DFT-HSE06 run on alpha-aluminum oxide, Ga atom occupying an Al lattice site complexed with a La atom occupying an Al lattice site (Ga_Al–La_Al), charge -1, spin 1/2, about C1 symmetry, nucleus: Al with 6 O at 1.84 to 1.98 Å, 3.67 Å from the atom with the most spin (remark: this charge is never the stable one) finished: atomic spin population (Voronoi partitioning) = 0.002 electrons, s-projected spin magnetization within the atom's PAW sphere = 0.001 electrons
RPBE//r2SCAN+rVV10 run on θ-TaN(0001), with a full layer of NH in the places of the next N, reaction N-TaCl4* + H → N-TaCl3* + HCl (ligand's removal by a hydrogen atom; following N-H* + TaCl5 → N-TaCl4* + HCl; the grafted Ta is bonded to one N of the surface), 0.89 nm² cell (remark: not checked against measurements; a structure isn't fully relaxed; its electronic state is in doubt) finished: ΔE‡_overall, largest rise from any state to a subsequent one, desorption step included = 0.16 eV
DD-PBE0 on HSE06 geometries run on HfZrO₄ (HZO) (space group Pc), Al atom occupying a Zr lattice site complexed with a W atom occupying a Hf lattice site (Al_Zr–W_Hf), polar orthorhombic phase, Hf and Zr in alternate (001) planes, charge -3, spin 1, about C1 symmetry, nucleus: Al with 6 O at 1.83 to 2.09 Å, part of the defect, 3.66 Å from the atom with the most spin finished: ²⁷Al quadrupolar coupling constant = -6.49 MHz, atomic spin population (Voronoi partitioning) = 0.008 electrons
DFT-HSE06 run on F_i near the a-HfO₂/a-InGaZn₄O₇ interface, z = 4.6 Å into a-HfO₂ (z = 0 at interface 1), nearest bonded atoms 2 Hf at q = +1 and 3 Hf at q = -1 (remark: one site in one model; includes a wider rearrangement of the stack; involves a charge at which the stack's own anions bond to each other; its depth differs with its charge; this method missed its lab check) finished: (+1/-1) charge transition level above the a-InGaZn₄O₇ VBM = 1.44 eV, energy from the +1/-1 transition level up to the amorphous InGaZn₄O₇ CBM = 1.03 eV, (+1/-1) charge transition level above the a-HfO₂ VBM = 1.28 eV, energy from the +1/-1 transition level up to the amorphous HfO₂ CBM = 4.28 eV
r2SCAN+rVV10 on rev-vdW-DF2 geometries run on clean tantalum (110) surface, ordered monolayer of the thiol C6HF5S (R-SH → RS* + ½ H2, R = pentafluorophenyl), 3.72 molecules per square nanometre, with 2 in the computational cell (remark: not checked against measurements; a packing with broken molecules is lower, so the layer may not last) finished: monolayer formation energy per molecule from the uncoated substrate and the vapor (negative values favorable) = -3.35 eV
PBEsol on r2SCAN+rVV10 geometries run on metal-ferroelectric-metal stack of (001)-oriented P4mm PbZr₀.₅Ti₀.₅O₃ and Au(001) electrodes at zero bias, 16 cation planes thick, ending in (Zr,Ti)O2 below and PbO above, ordered alloy, fcc Au strained to fit the film, abrupt single-domain model, polarized away from the top interface (remark: not checked against measurements; sensitive to the k-mesh) finished: out-of-plane electric field E_film (negative if opposed to the polarization P) = -4.9 MV/cm
r2SCAN+rVV10//rev-vdW-DF2 run on reaction Ni(CH3CH(CH3)NCHCHNC(CH3)CH3)(iPr-dad)* → Ni(iPr-dad)* + CH3CH(CH3)NCHCHNC(CH3)CH3* on Ni(111), iPr-dad: 1,4-diisopropyl-1,4-diazabutadiene (remark: this method puts whole depositions too far uphill; its magnetic state may differ from rev-vdW-DF2's; close to its periodic image, so may depend on the cell's size) finished: energy of reaction with all species adsorbed separately = 0.11 eV
r2SCAN+rVV10 run on Bi2Se3 (space group R-3m), cleavage on the (0001) plane, tetradymite structure, cut between atomic planes 2.80 Å apart, with Se outermost on both sides (remark: not checked against measurements) finished: relaxed work of separation W_sep in the 1×1 surface cell (both surfaces combined) = 0.291 J m⁻², unrelaxed work of separation (both surfaces combined) = 0.291 J m⁻², theoretical cohesive strength for rigid-block separation = 1.27 GPa, separation δ at maximum traction = 0.8 Å
r2SCAN+rVV10 run on initially bare rutile SnO2(110), after replacing 2.3 O per nm² by S, 1.29 nm^2 surface supercell (remark: sensitive to the slab's thickness) finished: broken backbonds per supercell = 0
r2SCAN on HSE06 geometries run on HfO₂ (hafnia) (space group Pca2₁), Sr atom occupying a Hf lattice site complexed with a Sr atom occupying a Hf lattice site (Sr_Hf–Sr_Hf), charge 0, spin 1, about C1 symmetry, nucleus: O with 2 Hf at 2.02 to 2.07 Å, 1 O at 2.23 Å and 1 Sr at 2.57 Å, 3.14 Å from the atom with the most spin (remark: the electron may be partly the host's own; in a test radical the isotropic part was over 25% off the all-electron value) finished: isotropic hyperfine parameter a for ¹⁷O = -37.2 MHz, anisotropic part b of the ¹⁷O hyperfine interaction (A∥ = a_iso + 2b) = -38.6 MHz
DFT-HSE06 run on an O vacancy with added Se near the interface of amorphous SiO2 on amorphous InGaZnO4, 1.3 Å into the amorphous InGaZnO4 from interface 1 (remark: one site in one model; a lower structure may be missing; the passivant doesn't stay bonded at the defect; includes a wider rearrangement of the stack; an unsure charge correction; not checked against measurements) finished: E_b(Se) at E_F = E_V of a-InGaZnO₄ (vs. free Se atom, E_b > 0 means bound) = 8.27 eV, detachment energy of selenium as a free atom when the Fermi level lies at midgap of amorphous InGaZnO₄ = 3.02 eV
PBE0-D3(BJ)/SMD//B3LYP-D4 run on the aqueous cleavage of the Si-As bond of SiH2(OH)-AsH2 (a cluster model of arsenic-doped silicon) by NH2O⁻, 3 further explicit waters, etchant at 1 mol/L, associative path (remark: this method missed its lab check; the change with temperature is unreliable) finished: decadic logarithm of the Eyring–Polanyi rate per bond in s⁻¹ at 80 °C with etchant at 1 mol dm⁻³ = 7.3
DFT-HSE06 run on La,H-codoped monoclinic Hf₀.₅Zr₀.₅O₂ (P21/c) with La on 3.12% of cation sites and H on 1.56% of anion sites, zero external stress, random alloy modelled by one Zr₁₆Hf₁₅LaO₆₃H SQS (remark: not checked against measurements) finished: average high-frequency dielectric constant ε_∞ = 4.40
HSE06 on r2SCAN geometries run on non-crystalline Ga₂O₃, O atom (bonded to 3 Ga; 2.72 Å from the defect) at interstitial H (charge -1; as H on metal; nearest metals Ga at 1.5 Å, Ga at 2.2 Å, Ga at 2.7 Å, Ga at 2.8 Å and Ga at 2.9 Å) (remark: such values missed their lab check; a learned potential made the glass; usually not the lowest form at this charge) finished: electric quadrupole coupling constant C_Q of the O-17 nucleus = 6.54 MHz
DFT-r2SCAN run on amorphous oxide of In and Zn in the atomic ratio 1:1, O atom (bonded to 2 In and 2 Zn at 2.01 to 2.36 Å), undefected host, quenched structure no. 5 (remark: such values missed their lab check; a learned potential made the glass) finished: electric quadrupole coupling constant C_Q of the O-17 nucleus = 2.09 MHz, electric field gradient asymmetry parameter = 0.24
r2SCAN+rVV10//rev-vdW-DF2 run on surface reaction SiCl₃_ads → SiCl₂_ads + Cl_ads on Ti₅Si₃(0001), Si/Ti termination (remark: the same calculation in rev-vdW-DF2 missed its lab check; run without spin, with rev-vdW-DF2's change with spin added; the program warned about an electronic state; the barrier may be too low, as DFT didn't follow the whole path) finished: activation energy from the adsorbed reactant = 0.80 eV
r2SCAN-D4//ωB97X-D3(BJ) run on the gas-phase dissociative ionization e⁻ + MgPh2 → MgPh⁺ + Ph + 2 e⁻ (remark: not checked against measurements) finished: thermochemical threshold at 0 K = 9.43 eV
r2SCAN+rVV10 run on Si₃N₄ (amorphous, surface NH₂: 4.3 nm⁻², surface NH: 4.3 nm⁻²), band of the antisymmetric N-H stretch of weakly hydrogen-bonded NH2 bonded to Si (mixed with the symmetric N-H stretch of hydrogen-bonded NH2 bonded to Si; one mode per cell) at the reacting site before the step N-H* + HfCl4 → N-HfCl3* + HCl, supercell cross-section 1.2 nm² (remark: one small patch, and a learned potential made the glass) finished: average length of the bonds undergoing the stretching vibration = 1.016 Å, longitudinal Cartesian force constant between the bonded atoms = 39.9 eV/Å², participation of the named motion in the band = 50 %, HB length (H...N) = 2.34 Å
r2SCAN-D4//ωB97X-D3(BJ) run on gaseous MnCp(CO)(NH3)⁺, sextet, cation of: ammine(carbonyl)(cyclopentadienyl)manganese (remark: a ground state's spin is unsure) finished: ΔE_el(sextet → quartet) = -0.16 eV
r2SCAN+rVV10 run on bare Pt(111) surface, O atom (bonded to C; O-C 1.17 Å; one of 3 alike) of intact adsorbed Mo(CO)6, at a coverage of 0.94/nm² (remark: at best metastable, as a reacted form is lower) finished: vertical offset Δz from the highest non-H atom of the pre-adsorption surface = 2.7 Å
LC-ωPBE run on Ga dangling bond with two Sb and one O back-bond near the Al₂O₃/Ga-terminated GaSb(001) interface, 0.2 Å into the GaSb from interface 1, the upper cation-terminated (001) face of GaSb against Al2O3, total charge 0, reaction: Ga• + H2O → Ga-OH + H (remark: one path at one site in one model; the released atom ends up bonded, not free; the reactants have a lower arrangement; the products have a lower arrangement; not checked against measurements) finished: reaction energy = -0.63 eV
ωB97X-D3(BJ) run on gas-phase protolysis Ir(EtCp)(CO)2 + HCl → IrCl(CO)2 + EtCpH, EtCpH: 1-ethylcyclopentadiene finished: molar activation entropy from infinitely separated reactants along the singlet reaction path at 1 bar and 298 K = -147.2 J/(mol K), zero-point energy of the singlet transition state relative to the separated reactants = -2.1 kJ mol⁻¹
DFT-PBEsol run on manganese diffusion in the Ru lattice (remark: the same calculation in r2SCAN missed its lab check) finished: ΔE_sub of Mn relative to the most stable Mn state there = 0.00 eV, relative energy of the substitutional Mn–vacancy pair on Ru sites, referenced to the most stable Mn state there = 3.13 eV
r2SCAN+rVV10 run on α-cristobalite SiO2(101) with 4.9 single silanols per nm², gain peak (mostly the O-H stretch of hydrogen-bonded OH bonded to Si; the higher in wavenumber of 2 such) in the infrared difference spectrum (after less before, reacting groups only, field normal to the surface, 20 cm-1 line width) of the step O-Hf(C5H5)(NMe2)2* → O-HfH(C5H5)(NMe2)* + MeN=CH2 (earlier: HfCp(NMe2)3 binds at O-H and loses NMe2 as HNMe2), 1.6 nm² cell (remark: such values missed their lab check in r2SCAN+rVV10; the product may have lower forms) finished: harmonic wavenumber = 3542 cm⁻¹
r2SCAN+rVV10//rev-vdW-DF2 run on the reaction Hf(N(CH3)2)4* + H* → Hf(N(CH3)2)3* + HN(CH3)2* on Hf/N-terminated HfN(100) (remark: the same calculation in rev-vdW-DF2 missed its lab check; the saddle is only one stage's, and another may be higher; a lower minimum lies just before the saddle; DFT didn't follow the whole path) finished: energy barrier measured from the isolated adsorbed reactants = 1.75 eV
HSE06-D3(BJ) on r2SCAN+rVV10 geometries run on a bilayer of MoSSe (S-Mo-Se from the bottom) on MoSSe (Se-Mo-S from the bottom) in AbA BcB stacking, under a vertical pressure of 4 GPa, sites lettered from the bottom, anions in capitals (remark: not checked against measurements) finished: out-of-plane potential difference (top minus bottom, in vacuum) = -113.9 mV
r2SCAN+rVV10 on r2SCAN geometries run on Mg atom inserted into amorphous ZrO₂, midgap Fermi level (remark: not checked against measurements; a learned potential made the glass) finished: q of the most stable charge state = 2 e
LAK on r2SCAN geometries run on Bi-doped GaN (P63mc, 1.39% of N sites substituted, 6.1×10²⁰ cm⁻³), periodically doped with neutral impurities, r2SCAN cell parameters from before doping, excluding SOC (remark: the same calculation in HSE06 missed its lab check; other states lie between the host-like edges) finished: calculated Δ(E_C − E_V) on doping for the host-like band edges = 0.099 eV
DFT-HSE06 run on zircon-type hafnium silicate, Al atom occupying a Si lattice site complexed with an O vacancy (Al_Si–V_O), lowest-energy configuration for each charge state (remark: the supercell may bias an open shell's anisotropy; not checked against measurements) finished: P_min (q = 0), lowest principal value of the elastic dipole tensor P_ij (P > 0 for expansion) = 0.2 eV, P_2 (q = 0), elastic dipole tensor eigenvalue with P_1 ≤ P_2 ≤ P_3 (positive for expansion) = 0.7 eV, highest principal component of the elastic dipole tensor, P_max (charge state 0, positive for expansion of the host) = 7.4 eV
CCSD(T)//ωB97X-D3(BJ) run on the gas-phase dissociative ionization e⁻ + HfCp(OH)2 → HfCp(OH)⁺ + OH + 2 e⁻ (remark: not checked against measurements) finished: thermochemical threshold at 0 K = 11.63 eV
r2SCAN on HSE06 geometries run on h-boron nitride (space group P6₃/mmc), O atom occupying a N lattice site complexed with an O atom occupying a N lattice site (O_N–O_N), at the measured lattice, charge -1, spin 1/2, about C1 symmetry, nucleus: B with 1 O at 1.41 Å, 1 N at 1.58 Å and 1 B at 1.63 Å, with the most spin (remark: in a test radical the isotropic part was over 25% off the all-electron value) finished: ¹¹B isotropic HFCC = 36.7 MHz, dipolar hyperfine coupling T of ¹¹B (A∥ = a_iso + 2T) = 21.8 MHz
DD-r2SCAN run on diamond cubic Si (space group Fd-3m), N on Si's site next to S on Si's site, net spin 0 μB at charge +1 and 1 μB at charge 0 (remark: depends on the cell's size; such barriers missed their lab check, and real ones can be far lower) finished: Marcus barrier for electron capture in charge state +1 = 0.19 eV